First-principles data

Q: What does PET-OMat-S (machine-learned potential) give for orthorhombic ordered Hf$_{0.5}$Zr$_{0.5}$NbN$_{2}$ (space group Cmmm)?
A: The VRH shear modulus G is 110.0 GPa, the VRH Young's modulus is 289.7 GPa, the Poisson's ratio (Voigt–Reuss–Hill average) is 0.317, the isotropic aggregate V$_{P}$ is 6.654 km/s, the transverse wave speed c$_{T}$ in a polycrystalline solid is 3.446 km/s and the Debye temperature from elastic constants is 509.3 K.